First-principles data

Interstitial Ta in monoclinic HfO2 (space group P21/c) (net spin 0 μB at charge +1 and 1 μB at charge 0) was studied in HISS (remark: a lower electronic state was found; such values missed their lab check), where its reorganization energy in charge state +1, from the optimized geometry of charge state 0 equals 0.91 eV, its S (q = +1, from the q = 0 geometry) equals 33, its effective vibrational energy ħΩ of the charge +1 state along the +1/0 configuration coordinate equals 21 meV, its reorganization energy in charge state 0, from the optimized geometry of charge state +1 equals 1.39 eV, its S (q = 0, from the q = +1 geometry) equals 47 and its effective vibrational energy ħΩ of the charge 0 state along the +1/0 configuration coordinate equals 25 meV.